amorphous InGaZnO4 (cooled at 270 K/ps), O atom (of a hydroxyl; neighbours Ga at 1.92 Å (which has 4 O), Ga at 2.12 Å (5 O), Zn at 2.28 Å (5 O); H at 1.014 Å; 1.01 Å from the defect) at interstitial H (charge -1; as a hydroxyl; nearest metals Ga at 2.5 Å, Ga at 2.6 Å, Zn at 2.6 Å, In at 2.7 Å and Ga at 2.8 Å) | HSE06 ΔSCF on r2SCAN geometries (remark: a learned potential made the glass; it may ionize in a larger cell; metals trap two of the electrons, and in HSE06 such forms are almost never as stable as charge +1; includes a lasting rearrangement of the glass; without the cell's charged background, about 0.2 eV higher per unit of positive charge) | core-level O 1s binding-energy shift (relative to its element's mean in the defect-free film) 2.12 eV